First-principles data

[PBE] HfZrGeO₆ (P3m1): minimum optical phonon frequency ω_min at the Γ point (imaginary modes negative) = 36.28 cm⁻¹, average electronic part of the relative permittivity = 6.138, n_avg (long-wavelength limit, mean over directions) = 2.478, birefringence (ne − no) = -0.061
[PET-OMat-S (machine-learned potential)] Lu₂RuFeSi₂ (P4̄m2): minimum optical phonon frequency ω_min at the Γ point (imaginary modes negative) = 89.55 cm⁻¹
[LDA] LiHgP (F4̄3m), +2% (111) biaxial strain: minimum optical phonon frequency ω_min at the Γ point (imaginary modes negative) = 151.5 cm⁻¹
[r2SCAN+rVV10] Be₂RuPt (P4/mmm), at 2 gigapascals: minimum optical phonon frequency ω_min at the Γ point (imaginary modes negative) = 117.8 cm⁻¹
[MACE-MPA-0 (machine-learned potential)] TiP (P6₃/mmc): minimum optical phonon frequency ω_min at the Γ point (imaginary modes negative) = 126.7 cm⁻¹
[SevenNet-l3i5 (machine-learned potential)] La₂GeSiO₇ (Cm): minimum optical phonon frequency ω_min at the Γ point (imaginary modes negative) = 58.91 cm⁻¹
[PBEsol] HgZn₄S₅ (R3m): minimum optical phonon frequency ω_min at the Γ point (imaginary modes negative) = 27.16 cm⁻¹
[PBE] Al₂AsSb (R3m): minimum optical phonon frequency ω_min at the Γ point (imaginary modes negative) = 59.83 cm⁻¹
[PET-OMat-S (machine-learned potential)] VCr₃Si₄ (R3): minimum optical phonon frequency ω_min at the Γ point (imaginary modes negative) = 173.0 cm⁻¹
[PBE+D3(BJ)] Al₄Te₂SeS (P3m1), at 8 gigapascals: minimum optical phonon frequency ω_min at the Γ point (imaginary modes negative) = 36.58 cm⁻¹
[PBE] CdZnTe₂ (P4̄m2), under uniaxial strain of -0.8% in the [001] direction: minimum optical phonon frequency ω_min at the Γ point (imaginary modes negative) = 45.13 cm⁻¹
[MACE-MPA-0 (machine-learned potential)] ZrTi3TaN5 (I4mm): minimum optical phonon frequency ω_min at the Γ point (imaginary modes negative) = 84.69 cm⁻¹
[PBEsol] LaYO₃ (P3m1), under uniaxial strain of +2% in the [112̄0] direction: minimum optical phonon frequency ω_min at the Γ point (imaginary modes negative) = 119.5 cm⁻¹, average electronic part of the relative permittivity = 4.707, n_avg (long-wavelength limit, mean over directions) = 2.170
[MACE-MPA-0 (machine-learned potential)] Pd₃Ru₃GeSi₂ (P6̄): minimum optical phonon frequency ω_min at the Γ point (imaginary modes negative) = 75.72 cm⁻¹
[PET-MAD-S 1.6+D3(BJ) (machine-learned potential)] Ru4GeSi3 (R3), +3.6% biaxial strain in the (11-20) plane: minimum optical phonon frequency ω_min at the Γ point (imaginary modes negative) = 121.1 cm⁻¹
[PBEsol] Al₄PAs₃ (Pmm2): minimum optical phonon frequency ω_min at the Γ point (imaginary modes negative) = 83.95 cm⁻¹